First-principles data

## In3Sc2Y3N8 in Cm, under biaxial strain of +2% in the (010) plane
GGA-PBEsol results
elastic strain energy: 11.43 meV atom⁻¹
direction-averaged in-plane stress σip (positive for tension): 7.110 GPa

## ordered In0.5Al0.25Ga0.25N in Cm, under biaxial strain of -1% in the (100) plane
GFN1-xTB (tight binding) results
elastic strain energy: 1.661 meV atom⁻¹
direction-averaged in-plane stress σip (positive for tension): -1.697 GPa

## ordered AlP0.5As0.5 in R3m, -1.5% [11-20] uniaxial strain
PBE+D4 results
elastic strain energy: 1.840 meV atom⁻¹
uniaxial stress (tension positive): -1.846 GPa

## Si3C2Sn in P3m1, -2.4% biaxial strain in the (0001) plane
PET-OMat-S (machine-learned potential) results
elastic strain energy: 11.07 meV atom⁻¹
direction-averaged in-plane stress σip (positive for tension): -4.622 GPa